Crystal & Case & Theory & Remark & Mo Bader charge (ground state) [e] & Bader charge on core-ionised Mo, counting the hole's positive charge [e] \\
\hline
pristine molybdenum (110) substrate & surface Mo atom (bonded to H and 10 Mo, and to 3 C of the adsorbate; 0.2 Å above the adsorbate-free surface's top heavy atom) beside reacted Mo(C6H6)2 (split into C12H11Mo (on Mo) and H (on Mo)), surface coverage 0.89 nm⁻² & r2SCAN on r2SCAN+rVV10 geometries & other products may be lower & 0.46 & 0.00 \\